Crystal & Space group & System & Method & Remark & Result \\
\hline
GaAl$_5$P$_3$As$_3$ & No. 156 & ε$_{biax}$ = +2% in the (0001) plane, all other strains zero & r2SCAN & - & reciprocal of the direction-averaged inverse hole effective mass 0.297 m0; E$_{strained}$ − E$_{unstrained}$ 10.63 meV/atom; mean in-plane stress σ$_∥$ (positive = tensile) 3.764 GPa \\
zirconium tetraiodide (ZrI$_4$) & No. 215 & (001) biaxial strain, ε = -1% & rev-vdW-DF2 & doubtful & reciprocal of the direction-averaged inverse hole effective mass 1.166 m0 \\
double perovskite cesium sodium indium chloride & - & - & PBEsol & doubtful & reciprocal of the direction-averaged inverse hole effective mass 1.579 m0 \\
H$_2$ZnSO$_5$ & No. 2 & (100) biaxial strain, ε = -2.4% & PBEsol & - & reciprocal of the direction-averaged inverse hole effective mass 2.066 m0; E$_{strained}$ − E$_{unstrained}$ 5.723 meV/atom; mean in-plane stress σ$_∥$ (positive = tensile) -3.537 GPa \\
BiSbTe$_3$ & - & two-dimensional structure & GLLB-SC & - & reciprocal of the direction-averaged inverse hole effective mass 0.539 m0 \\
mercuric sulfate (HgSO$_4$) & No. 216 & pressurized to 4 GPa & PBE & - & reciprocal of the direction-averaged inverse hole effective mass 5.234 m0 \\
ordered W$_{0.25}$Mo$_{0.75}$S$_2$ & No. 187 & (0001) biaxial strain, ε = -1% & optB88-vdW & - & reciprocal of the direction-averaged inverse hole effective mass 0.775 m0 \\
ordered Hf$_{0.5}$Zr$_{0.5}$O$_2$ & No. 115 & - & PBE & doubtful & reciprocal of the direction-averaged inverse hole effective mass 1.587 m0 \\